Computed values

PBEsol predicts that interstitial copper (Cu_{i}) diffusion in anatase (titanium(IV) oxide) (path: the lowest for long-range travel, charge +2) (remark: the supercell may bias an open shell's anisotropy; not checked against measurements) has a dE_m/dε for in-plane biaxial strain, (001) plane (ε > 0 in tension) of 29 meV/%, a minimum strain derivative of the migration barrier over orientations, uniaxial stress along [100] (tensile strain positive) of -47 meV/% and a largest (most positive) strain coefficient of the migration energy among orientations, under uniaxial tension along [100] of 71 meV/%. r²SCAN predicts that Zr migration by the interstitial mechanism in 4H-SiC (P63mc) (path: the lowest for long-range travel within one plane, charge 0) (remark: a change of spin could lower the barrier; the supercell may bias an open shell's anisotropy; not checked against measurements) has a dE_m/dε for in-plane biaxial strain, (001) plane (ε > 0 in tension) of -89 meV/%, a minimum strain derivative of the migration barrier over orientations, uniaxial stress along [100] (tensile strain positive) of -62 meV/% and a largest (most positive) strain coefficient of the migration energy among orientations, under uniaxial tension along [100] of -22 meV/%. PBEsol gives interstitial iron (Fe_{i}) diffusion in monoclinic hafnium(IV) oxide (P21/c) (path: the lowest for long-range travel, charge +3) (remark: a change of spin could lower the barrier; a rival form or path lies close; the supercell may bias an open shell's anisotropy; not checked against measurements) a dE_m/dε for in-plane biaxial strain, (001) plane (ε > 0 in tension) of 13 meV/% and a dE_m/dε (uniaxial stress ∥ [100], tensile ε > 0) of 30 meV/%. r²SCAN predicts that interstitial titanium (Ti_{i}) diffusion in β-trisilicon tetranitride (path: the lowest for long-range travel along one line, charge +2) (remark: the supercell may bias an open shell's anisotropy; not checked against measurements) has a dE_m/dε for in-plane biaxial strain, (001) plane (ε > 0 in tension) of -38 meV/%, a minimum strain derivative of the migration barrier over orientations, uniaxial stress along [100] (tensile strain positive) of -80 meV/% and a largest (most positive) strain coefficient of the migration energy among orientations, under uniaxial tension along [100] of 42 meV/%. HSE06 gives Mn migration by the interstitial mechanism in monoclinic ZrO2 (P21/c) (path: the lowest for long-range travel along one line, charge +3) (remark: a rival form or path lies close; the supercell may bias an open shell's anisotropy; not checked against measurements) a dE_m/dε for in-plane biaxial strain, (001) plane (ε > 0 in tension) of 18 meV/% and a dE_m/dε (uniaxial stress ∥ [100], tensile ε > 0) of 61 meV/%. HSE06 gives interstitial manganese (Mn_{i}) diffusion in rutile tin(IV) oxide (P42/mnm) (path: the lowest for long-range travel along one line, charge +3) (remark: the supercell may bias an open shell's anisotropy; not checked against measurements) a dE_m/dε for in-plane biaxial strain, (001) plane (ε > 0 in tension) of -52 meV/% and a dE_m/dε (uniaxial stress ∥ [100], tensile ε > 0) of -11 meV/%. PBEsol gives interstitial nickel (Ni_{i}) diffusion in 2H-aluminium nitride (path: the lowest for long-range travel within one plane, charge +2) (remark: the supercell may bias an open shell's anisotropy; not checked against measurements) a dE_m/dε for in-plane biaxial strain, (001) plane (ε > 0 in tension) of 36 meV/%, a minimum strain derivative of the migration barrier over orientations, uniaxial stress along [100] (tensile strain positive) of 9 meV/% and a largest (most positive) strain coefficient of the migration energy among orientations, under uniaxial tension along [100] of 21 meV/%. HSE06 gives Co migration by the interstitial mechanism in HfZrO4 (Pc) (an ordered alloy, path: the lowest for long-range travel along one line, charge 0) (remark: a rival form or path lies close; the supercell may bias an open shell's anisotropy; not checked against measurements) a dE_m/dε for in-plane biaxial strain, (001) plane (ε > 0 in tension) of -117 meV/% and a dE_m/dε (uniaxial stress ∥ [100], tensile ε > 0) of -52 meV/%.